DFT results

At the DFT (PBEsol) level, Ti5Pt3 intermetallic [Cmmm, orthorhombic] shows a DOS within ~0.4 eV of EF of 1.271 states/eV per atom.
According to HSE06 hybrid DFT, the neutral silver vacancy in CaLa2Ag6 intermetallic [P6/mmm, hexagonal] (periodic cell with 27 atoms) has a DOS within ~0.4 eV of EF of 0.581 states/eV per atom.
At the r2SCAN+SOC level, Ir substituting for W in WAl12 [Im-3] (1 in 4) (remark: doubtful) shows a DOS within ~0.4 eV of EF of 0.274 states/eV per atom.
At the HSE06 hybrid DFT level, the strontium calcium niobium oxide Sr2CaNbO6 [P21/c, monoclinic] shows a DOS within ~0.4 eV of EF of 0.604 states/eV per atom.
At the HISS level, the neutral sulfur vacancy (5-fold site) in scandium zirconium sulfide Sc6ZrS8 [Fm-3m, cubic] (periodic cell with 30 atoms) shows a DOS within ~0.4 eV of EF of 0.371 states/eV per atom.
According to TASK, PtNi3Al4 [I4/mmm] has a DOS within ~0.4 eV of EF of 0.387 states/eV per atom.
According to HSE06 hybrid DFT, In substituting for Mg in MgRhPdZn [F-43m] (1 in 8) (remark: doubtful) has a DOS within ~0.4 eV of EF of 0.177 states/eV per atom.
According to WC, Ag substituting for Pd (site 4 of 4) in Y3Pd8Au [Cm] (1 in 24) (remark: doubtful: the cells may differ in a second way, such as a distortion that only some of them made, so their differences needn't come from the stated change) has a DOS within ~0.4 eV of EF of 0.463 states/eV per atom.
At the SCAN level, Tl2VF6 [Fm-3m] shows a DOS within ~0.4 eV of EF of 0.462 states/eV per atom, a spin polarisation near the Fermi level of 100 % and a largest atomic spin magnetic moment of 1.009 μB.
At the HSE06 hybrid DFT level, silver at the magnesium position (site 2 of 2) in Mg4NiZn intermetallic [Fmmm, orthorhombic] (1-in-16 replacement) shows a DOS within ~0.4 eV of EF of 0.330 states/eV per atom.
At the DFT-LDA level, Te substituting for As in BaMn2PAs [I4mm] (1 in 5) (remark: doubtful: the cells may be in different spin or electronic states, so their differences needn't come from the stated change) shows a DOS within ~0.4 eV of EF of 1.006 states/eV per atom.
According to HISS, W substituting for Hf (site 3 of 4) in Hf4TaNb3N8 [Pm] (1 in 8) has a DOS within ~0.4 eV of EF of 0.171 states/eV per atom.
According to DFT (PBEsol), the neutral oxygen vacancy in scandium copper oxide ScCu2O4 [I41/a, tetragonal] (periodic cell with 28 atoms) has a DOS within ~0.4 eV of EF of 0.415 states/eV per atom, a spin polarisation near the Fermi level of 13.91 %, a net spin magnetic moment per cell of 2.524 μB and a largest atomic spin magnetic moment of 0.344 μB.
At the r2SCAN-L level, Ti2Ag3Al3 intermetallic [Pmmm, orthorhombic] shows a DOS within ~0.4 eV of EF of 0.700 states/eV per atom.
At the HSE06 hybrid DFT level, YZn3 intermetallic [Pnma, orthorhombic] shows a DOS within ~0.4 eV of EF of 0.371 states/eV per atom.
At the HSE06 hybrid DFT level, Ti2MoC2Si [P63mc, hexagonal] shows a DOS within ~0.4 eV of EF of 0.251 states/eV per atom.
According to r2SCAN meta-GGA, sulfur at the nitrogen position (site 3 of 6) in hafnium zirconium nitride Hf2Zr2N3 [Cm, monoclinic] (1-in-18 replacement) has a DOS within ~0.4 eV of EF of 0.415 states/eV per atom.
According to vdW-DF-cx, hafnium at the scandium position in Sc2PBi [R-3m, rhombohedral] (1-in-14 replacement) has a DOS within ~0.4 eV of EF of 0.421 states/eV per atom.
At the DFT (PBEsol) level, Zn substituting for Pt in TaPt [Pmma] (1 in 16) shows a DOS within ~0.4 eV of EF of 0.734 states/eV per atom.
At the DFT-LDA level, cadmium at the magnesium position in half-Heusler MgNiSb (6.25% Cd doping) shows a DOS within ~0.4 eV of EF of 0.489 states/eV per atom.
According to r2SCAN+SOC, sodium at the zirconium position in MgZr2 intermetallic [C2/m, monoclinic] (1-in-24 replacement) has a DOS within ~0.4 eV of EF of 0.759 states/eV per atom.
At the DFT-LDA level, the zirconium antimonide Zr5Sb3 [P63/mcm, hexagonal] shows a DOS within ~0.4 eV of EF of 0.877 states/eV per atom.
At the r2SCAN meta-GGA level, MgPt2Al intermetallic [P4/mmm, tetragonal] shows a DOS within ~0.4 eV of EF of 0.269 states/eV per atom.
At the DFT (PBEsol) level, beryllium at the aluminum position in A15 V3Al (1-in-8 replacement) shows a DOS within ~0.4 eV of EF of 1.450 states/eV per atom.
According to r2SCAN+D3(BJ)-ATM, silicon at the silver position in Ti2Ag intermetallic [I4/mmm, tetragonal] (1-in-9 replacement) has a DOS within ~0.4 eV of EF of 0.801 states/eV per atom.
At the DFT (PBEsol) level, cadmium at the scandium position in Sc2WRh9 intermetallic [P4/mmm, tetragonal] (1-in-8 replacement) shows a DOS within ~0.4 eV of EF of 0.869 states/eV per atom.
At the r2SCAN+SOC level, Zr4GaSb [P4/mcc] shows a DOS within ~0.4 eV of EF of 0.635 states/eV per atom.
At the DFT (PBEsol) level, NiIn6 intermetallic [P4/mmm, tetragonal] shows a DOS within ~0.4 eV of EF of 0.482 states/eV per atom.
At the r2SCAN meta-GGA level, the neutral tin vacancy (site 2 of 2) in Mg4GaSn3 intermetallic [P4/mmm, tetragonal] (periodic cell with 32 atoms) (remark: doubtful) shows a DOS within ~0.4 eV of EF of 0.393 states/eV per atom.
At the r2SCAN meta-GGA level, niobium at the aluminum position in CsCl-type FeAl (1-in-16 replacement) (remark: doubtful: the cells may be in different spin or electronic states, so their differences needn't come from the stated change) shows a DOS within ~0.4 eV of EF of 0.553 states/eV per atom, a spin polarisation near the Fermi level of -42.14 %, a net spin magnetic moment per cell of 10.56 μB and a largest atomic spin magnetic moment of 2.018 μB.
At the r2SCAN-L level, iridium at the silicon position in yttrium silicide YSi2 [P6/mmm, hexagonal] (2.08% Ir doping) shows a DOS within ~0.4 eV of EF of 0.477 states/eV per atom.
According to DFT (PBEsol), the titanium tantalum oxide TiTaO4 [Cmm2, orthorhombic] has a DOS within ~0.4 eV of EF of 0.445 states/eV per atom, a spin polarisation near the Fermi level of 33.25 % and a largest atomic spin magnetic moment of 0.534 μB.